Task: estimate the r²SCAN result for the tetragonal O4 Rh1 Sb1(1 0 1) surface (I4₁md) (top layer Sb, then O and, on the other side, top layer O, then RhO₂).
Answer: γ_avg 1.89 J/m2 and mean direction-averaged surface stress (tensile positive) 0.5 N/m

Task: estimate the r²SCAN result for the monoclinic As1 Cu3 S1 Se3(0 0 1) surface (Cm) (top layer CuAs, then SeS and, on the other side, top layer 2 Se, then 2 Cu).
Answer: γ_avg 0.47 J/m2 and mean direction-averaged surface stress (tensile positive) 0.9 N/m

Q: What does r²SCAN give for the tetragonal Ga1 La2 Ni4 Sb3(0 0 1) surface (P4̄m2) (top layer half a plane of La, then Ni and, on the other side, top layer half a plane of La, then Sb)?
A: The γ_avg is 1.44 J/m2 and the mean direction-averaged surface stress (tensile positive) is 0.6 N/m.

Task: estimate the r²SCAN result for the (310) surface of K3O(NO2) (I4cm) (ending in K over K2O2 and, on the other side, ending in O over K, O and 2 N).
Answer: γ_avg 0.32 J/m2 and mean direction-averaged surface stress (tensile positive) 0.2 N/m

Q: What does r²SCAN give for the orthorhombic Al1 Ga3(1 1 0) surface (Cmmm) (top layer GaAl, then 2 Ga and, on the other side, top layer 2 Ga, then GaAl)?
A: The γ_avg is 0.49 J/m2 and the mean direction-averaged surface stress (tensile positive) is 1.4 N/m.

Q: What does r²SCAN give for the monoclinic copper germanium sulfide(1 1 1̄) surface (Cc) (top layer CuGe, then 2 S and CuGe and, on the other side, top layer 2 S, then 2 Cu)?
A: The γ_avg is 0.56 J/m2 and the mean direction-averaged surface stress (tensile positive) is 0.1 N/m.

Q: What does r²SCAN give for the (101̄0) surface plane of hexagonal Hg (mercury) (P6/mmm) (top layer Hg, then Hg)?
A: The γ_avg is 0.25 J/m2 and the mean direction-averaged surface stress (tensile positive) is 0.0 N/m.

Task: estimate the r²SCAN result for the rhombohedral Cr8 Cu3 S16 Sn1(0001) surface (R3m) (top layer Cr, then Cu and, on the other side, top layer Sn, then 3 S).
Answer: γ_avg 0.92 J/m2 and mean direction-averaged surface stress (tensile positive) 0.6 N/m

Task: estimate the r²SCAN result for the (001) surface of SrPdSn3 (I4mm) (ending in half a plane of Sr over Sn and, on the other side, ending in half a plane of Sr over Pd).
Answer: γ_avg 0.81 J/m2 and mean direction-averaged surface stress (tensile positive) 0.0 N/m

Q: What does r²SCAN give for the gamma2-Mn₅Al₈(101̄1) surface (R3m) (top layer Al, then Mn₂Al and, on the other side, top layer 2 Al, then 3 Al)?
A: The γ_avg is 1.35 J/m2 and the mean direction-averaged surface stress (tensile positive) is 1.8 N/m.

Q: What does r²SCAN give for the tetragonal Ge1 O8 Zr3(1 0 1) surface (I4̄2m) (top layer O, then Zr)?
A: The γ_avg is 1.67 J/m2, the height of occupied surface states above the valence-band maximum (VBM) is 0.15 eV, the E_CBM − E_SS (lowest unoccupied surface state) is 0.38 eV and the mean direction-averaged surface stress (tensile positive) is 1.9 N/m.

Task: estimate the r²SCAN result for the (10-10) surface of Sr3MgTa2O9 (P-3m1) (ending in half a plane of SrMgO over 2 O).
Answer: γ_avg 1.25 J/m2 and mean direction-averaged surface stress (tensile positive) 0.6 N/m

Task: estimate the r²SCAN result for the tetragonal Au2 Sc1(1 0 1) surface (I4/mmm) (top layer Sc, then Au and, on the other side, top layer Au, then Au).
Answer: γ_avg 1.68 J/m2 and mean direction-averaged surface stress (tensile positive) 1.2 N/m

Q: What does r2SCAN+rVV10 give for the (110) surface of Cu3O2(AsF6) (C2/m) (ending in O over 2 Cu and, on the other side, ending in F over F and F)?
A: The γ_avg is 0.55 J/m2 and the mean direction-averaged surface stress (tensile positive) is 0.1 N/m.

Task: estimate the r²SCAN result for the monoclinic Ge5 Se6(1 3 1) surface (C2/m) (top layer Ge3Se3 (out of Ge5 Se6), then Ge5 Se6 and, on the other side, top layer Ge2Se3 (out of Ge5 Se6), then Ge5 Se6).
Answer: γ_avg 0.099 J/m2 and mean direction-averaged surface stress (tensile positive) -0.5 N/m

Q: What does r²SCAN give for the rhombohedral C3 Mg1 Zr4(101̄1) surface (R3̄m) (top layer Zr, then C, Mg, Zr, Zr, C and C and, on the other side, top layer Zr, then C, Zr, Zr, C and C)?
A: The γ_avg is 2.37 J/m2 and the mean direction-averaged surface stress (tensile positive) is 2.0 N/m.

Task: estimate the r2SCAN+rVV10 result for the trigonal Hg4 Mg1 S5(101̄0) surface (P3m1) (top layer Mg₂Hg₃S₅, then Hg₅S₅ and, on the other side, top layer Hg₅S₅, then Mg₂Hg₃S₅).
Answer: γ_avg 0.39 J/m2 and mean direction-averaged surface stress (tensile positive) 0.1 N/m

Task: estimate the r²SCAN result for the hexagonal Cr1 Nb1 Si1(112̄1) surface (P6̄2m) (top layer 2 Si, then 2 Nb and, on the other side, top layer CrSi, then Nb).
Answer: γ_avg 2.19 J/m2 and mean direction-averaged surface stress (tensile positive) 1.5 N/m

Q: What does r²SCAN give for the (101) surface of Sr2IrPd3Sn4 (P-4m2) (ending in PdSn over PdSn and PdSn and, on the other side, ending in 2 Sr over IrSn)?
A: The γ_avg is 0.96 J/m2 and the mean direction-averaged surface stress (tensile positive) is 0.7 N/m.

Q: What does r²SCAN give for the tetragonal Hf1 Si1 V1(1 0 1) surface (P4/nmm) (top layer Hf, then Hf and, on the other side, top layer V, then 2 Si)?
A: The γ_avg is 2.90 J/m2 and the mean direction-averaged surface stress (tensile positive) is 1.6 N/m.

Task: estimate the r²SCAN result for the tetragonal Ag1 Sr2 Zn7(0 0 1) surface (P4̄m2) (top layer Sr, then Zn and 2 Zn and, on the other side, top layer Zn, then AgZn).
Answer: γ_avg 0.96 J/m2 and mean direction-averaged surface stress (tensile positive) 0.2 N/m

Task: estimate the r²SCAN result for the (001) surface of Pd2Pt2SeS3 (P-4m2) (ending in Pd over S and, on the other side, ending in Se over Pd).
Answer: γ_avg 0.99 J/m2 and mean direction-averaged surface stress (tensile positive) 0.5 N/m

Task: estimate the r²SCAN result for the hexagonal Al1 N3 Zr4(101̄1) surface (P6₃/mmc) (top layer Al, then Zr, Zr, N, ZrN, Al (out of AlZr), N, Zr (out of AlZr), Zr, Zr (out of ZrN), Zr, N, N, N and ZrN and, on the other side, top layer Zr, then N (out of ZrN), Al (out of AlZr), Zr, Zr, Zr, N, N, ZrN, AlZr, N and Zr).
Answer: γ_avg 2.00 J/m2 and mean direction-averaged surface stress (tensile positive) 2.9 N/m

Q: What does r²SCAN give for the (110) surface of SrLaO2(O2) (Cm) (ending in Sr over O and, on the other side, ending in O over O and La)?
A: The γ_avg is 0.86 J/m2 and the mean direction-averaged surface stress (tensile positive) is 0.0 N/m.